1. m-HfO2 (011) slab in vacuum (P21/c, 16 cation layers), clean surface: r²SCAN+rVV10 (remark: not checked against measurements) effective coordination number (ECoN) of cation layer 7, counted from the surface (average of the two surfaces) 6.8, effective coordination number (ECoN) of cation layer 8, counted from the surface (average of the two surfaces) 6.8
2. a free-standing (101) film of 8 cation layers cut from polar orthorhombic (Pca21) Hf0.5Zr0.5O2, polar axis c, Hf and Zr in alternate planes, with 3 H2O taken up on each face per 37 Å² cell: r²SCAN+rVV10 (remark: not checked against measurements; it may have no barrier to the lower form; only metastable) effective CN in cation plane 7, counted from the surface toward which the polarization points 6.7, effective CN in cation plane 8, counted from the surface toward which the polarization points 6.4
3. a free-standing (011) film of 8 cation layers cut from polar orthorhombic (Pca21) ZrO2, polar axis c, with 2 H2O taken up on each face per 38 Å² cell: r²SCAN+rVV10 (remark: not checked against measurements; it may have no barrier to the lower form; only metastable) effective CN in cation plane 7, counted from the surface toward which the polarization points 6.4, effective CN in cation plane 8, counted from the surface toward which the polarization points 6.3
4. a free-standing (01-12) film of 14 cation layers cut from α (corundum, R-3c) Ga2O3, indexed on a 5.0 × 5.0 × 13.4 Å cell, bare: r²SCAN+rVV10 (remark: not checked against measurements) effective coordination number (ECoN) of cation layer 7, counted from the surface (average of the two surfaces) 5.7